Q: What does MS2 give for a sheet of 3R-NbS2 (space group R3m) (3 layers)?
A: The workfunction is 6.23 eV.

Q: What does PBE+D3(BJ) give for a 2D sheet of SnHfS<sub>2</sub>Se<sub>2</sub> (space group Pm, #6) (1 ML)?
A: The average nearest-neighbor distance ⟨d<sub>NN</sub>⟩ is 2.578 angstrom, the separation of the outermost nuclei along the surface normal is 3.102 angstrom, the lattice constant a is 3.684 angstrom and the lattice constant b is 6.525 angstrom.

Task: estimate the DFT (r2SCAN) result for the (110) surface of LiH (space group Fm-3m) (5.7 Å film).
Answer: IP 4.73 eV

Q: What does DFT (r2SCAN) give for GeS2O6 (space group P21/c)?
A: The conduction-band effective mass is 0.64 m₀.